Calculated properties

Q: What does DFT (r2SCAN) give for Y<sub>2</sub>Pd<sub>3</sub>Hg<sub>5</sub>Te<sub>2</sub> (space group Amm2, #38)?
A: The net spin moment is 0.00 μ_B/atom.

Task: estimate the DFT (r2SCAN) result for KIrO<sub>2</sub> (space group R-3m, #166).
Answer: enthalpy of formation -1.13 eV/atom

Q: What does DFT (r2SCAN) give for Er<sub>6</sub>NiAl<sub>5</sub>O<sub>18</sub> (space group P-1, #2)?
A: The cell volume per atom is 10.1 Å³ per atom.

Task: estimate the hybrid DFT (HSE06) result for AgScSi<sub>2</sub>O<sub>6</sub> (space group C2/c, #15).
Answer: calculated smallest direct gap 4.82 eV, calculated SOC-corrected band gap 4.68 eV, density 4.30 g/cm3 and energy relative to competing phases 12 meV/atom

Q: What does DFT (r2SCAN) give for a (001)-oriented In<sub>31</sub>Bi<sub>29</sub>O surface (space group Cm, #8) (remark: on the InBi14 side of (001), O next to In, H to O)?
A: The E<sub>ads</sub>(dissociated H<sub>2</sub>O, adjacent fragments, r2SCAN) is -0.68 eV.

Q: What does DFT (r2SCAN) give for a (100)-oriented cubic PbZrO<sub>3</sub> surface (space group Pm-3m, #221)?
A: The ionization potential is 5.48 eV.

Task: estimate the r²SCAN+rVV10 result for CsVS<sub>3</sub> (space group Immm, #71).
Answer: enthalpy of formation -1.13 eV/atom

Task: estimate the r²SCAN+rVV10 result for CsRbBa<sub>3</sub>PtHfTa<sub>2</sub>O<sub>13</sub> (space group Cmcm, #63).
Answer: bulk elastic modulus 112 GPa